Simulation summary

crystal & space group & case & method & remark & cell spin magnetic moment [μ_B] & largest single-site spin moment (m_max) [μ_B] \\
\hline
indium gallium phosphide (In5Ga2P7) & Cm & neutral In vacancy (site 3 of 3), 28 atoms/cell & DFT (PBEsol) & doubtful: the moment doesn't fit the electron count, so bands are partly filled on this k-mesh & 0.683 & 0.110 \\
GeSi & P-6m2 & In-for-Si substitution (next to 4 Ge), 25% In-doped & HSE06 hybrid DFT & doubtful & 0.000 & 0.000 \\
rock-salt ClLi & Fm-3m & Zn-for-Li substitution, on 1 of 27 sublattice sites & DFT (PBEsol) & - & 1 & 0.371 \\
ScGa2AlO6 & R3 & N substituting for O (site 2 of 2), 16.7% N & DFT (PBEsol) & - & 1 & 0.499 \\
calcite-type NNaO3 & - & F-for-O substitution, 16.7% F-doped & DFT (PBE) & - & 1 & 0.188 \\
Hf2N2S & Immm & neutral interstitial N, 25 atoms/cell & DFT (PBE) & - & 1 & 0.398 \\
sodium palladium carbide (Na2PdC2) & P-3m1 & neutral C vacancy, 30 atoms/cell & DFT (PBEsol) & - & 1.999 & 0.404 \\
α-Al2O3 & R-3c & Sn substituting for Al, 1 in 16 & mBJ & - & 1 & 0.414 \\
AlB2N3 & Cmc21 & neutral Al vacancy, 48-atom cell & DFT (PBE) & - & 1 & 0.334 \\
gallium aluminum oxide (Ga3AlO6) & Cm & neutral Al vacancy, 40 atoms/cell & r2SCAN meta-GGA & - & 3 & 0.590 \\
CdZnSiO4 & I212121 & Sb substituting for Si, 1 in 4 & PBE+D3 & doubtful & 0.398 & 0.068 \\
O2Si & P1 & Ga-for-Si substitution (site 2 of 4), on 1 of 8 sublattice sites & DFT (PBE) & - & 1 & 0.222 \\